{"compound": "MgPd14As", "space_group": "Amm2", "method": "r²SCAN", "mean Bader atomic volume of magnesium [Å^3]": 5.2, "mean Bader atomic volume of palladium [Å^3]": 15.7, "mean Bader atomic volume of arsenic [Å^3]": 15.5}
{"compound": "Mg2ZnIn3", "space_group": "#8", "method": "r²SCAN", "mean Bader atomic volume of magnesium [Å^3]": 8.3, "mean Bader atomic volume of zinc [Å^3]": 23.7, "mean Bader atomic volume of indium [Å^3]": 31.2}
{"compound": "Ba2MgPd", "space_group": "#160", "method": "r2SCAN+rVV10", "mean Bader atomic volume of barium [Å^3]": 48.8, "mean Bader atomic volume of magnesium [Å^3]": 17.3, "mean Bader atomic volume of palladium [Å^3]": 45.8}
{"compound": "K3LiSiO4", "space_group": "#14", "method": "r²SCAN", "mean Bader atomic volume of potassium [Å^3]": 19.0, "mean Bader atomic volume of lithium [Å^3]": 3.0, "mean Bader atomic volume of silicon [Å^3]": 2.9, "mean Bader atomic volume of oxygen [Å^3]": 18.5}
{"compound": "YbNi2B2C", "space_group": "#139", "method": "r²SCAN", "mean Bader atomic volume of ytterbium [Å^3]": 13.3, "mean Bader atomic volume of nickel [Å^3]": 11.8, "mean Bader atomic volume of boron [Å^3]": 6.4, "mean Bader atomic volume of carbon [Å^3]": 13.7}
{"compound": "CaLaAuGa", "space_group": "#216", "method": "r²SCAN", "mean Bader atomic volume of calcium [Å^3]": 14.4, "mean Bader atomic volume of lanthanum [Å^3]": 23.7, "mean Bader atomic volume of gold [Å^3]": 33.5, "mean Bader atomic volume of gallium [Å^3]": 30.6}
{"compound": "C13H13AgN4O3S", "space_group": "P-1", "method": "r2SCAN+rVV10", "mean Bader atomic volume of silver [Å^3]": 20.6, "mean Bader atomic volume of carbon [Å^3]": 9.9, "mean Bader atomic volume of oxygen [Å^3]": 17.7, "mean Bader atomic volume of nitrogen [Å^3]": 13.5, "mean Bader atomic volume of hydrogen [Å^3]": 6.0, "mean Bader atomic volume of sulfur [Å^3]": 5.0}
{"compound": "NaCrPu2N4", "space_group": "#63", "method": "r²SCAN", "mean Bader atomic volume of sodium [Å^3]": 10.6, "mean Bader atomic volume of chromium [Å^3]": 10.3, "mean Bader atomic volume of plutonium [Å^3]": 17.9, "mean Bader atomic volume of nitrogen [Å^3]": 16.5}
{"compound": "FrNpSe2", "space_group": "#194", "method": "r2SCAN+rVV10", "mean Bader atomic volume of francium [Å^3]": 41.7, "mean Bader atomic volume of neptunium [Å^3]": 22.7, "mean Bader atomic volume of selenium [Å^3]": 37.3}
{"compound": "C4H4CdN6S4", "space_group": "#15", "method": "r2SCAN+rVV10", "mean Bader atomic volume of cadmium [Å^3]": 18.3, "mean Bader atomic volume of carbon [Å^3]": 7.6, "mean Bader atomic volume of nitrogen [Å^3]": 14.4, "mean Bader atomic volume of hydrogen [Å^3]": 2.9, "mean Bader atomic volume of sulfur [Å^3]": 26.8}
{"compound": "Nb2CrPt9", "space_group": "#123", "method": "r²SCAN", "mean Bader atomic volume of niobium [Å^3]": 11.5, "mean Bader atomic volume of chromium [Å^3]": 10.2, "mean Bader atomic volume of platinum [Å^3]": 16.9}
{"compound": "Tl2TiI2Br4", "space_group": "#139", "method": "r2SCAN+rVV10", "mean Bader atomic volume of thallium [Å^3]": 32.1, "mean Bader atomic volume of titanium [Å^3]": 9.4, "mean Bader atomic volume of iodine [Å^3]": 41.0, "mean Bader atomic volume of bromine [Å^3]": 33.9}
{"compound": "Tl3CrSe3", "space_group": "P21/m", "method": "r2SCAN+rVV10", "mean Bader atomic volume of thallium [Å^3]": 30.7, "mean Bader atomic volume of chromium [Å^3]": 11.2, "mean Bader atomic volume of selenium [Å^3]": 27.5}
{"compound": "C2H6Cd3I6N2O2", "space_group": "#58", "method": "r2SCAN+rVV10", "mean Bader atomic volume of cadmium [Å^3]": 18.0, "mean Bader atomic volume of carbon [Å^3]": 7.1, "mean Bader atomic volume of oxygen [Å^3]": 16.8, "mean Bader atomic volume of nitrogen [Å^3]": 19.2, "mean Bader atomic volume of hydrogen [Å^3]": 4.4, "mean Bader atomic volume of iodine [Å^3]": 45.9}
{"compound": "Na2SnTeO6", "space_group": "P21/c", "method": "r²SCAN", "mean Bader atomic volume of sodium [Å^3]": 7.6, "mean Bader atomic volume of tin [Å^3]": 9.7, "mean Bader atomic volume of tellurium [Å^3]": 8.3, "mean Bader atomic volume of oxygen [Å^3]": 13.5}
{"compound": "FrSn5Cl11", "space_group": "#12", "method": "r2SCAN+rVV10", "mean Bader atomic volume of francium [Å^3]": 43.0, "mean Bader atomic volume of tin [Å^3]": 22.9, "mean Bader atomic volume of chlorine [Å^3]": 30.9}